Simulation summary

Pd$_2$AuSn$_4$ intermetallic [R-3m], (10-11) slab, 11.2 Å film by optPBE-vdW (remark: doubtful: it includes the strain energy of another functional's geometry) => surface energy per unit area 0.7 J/m^2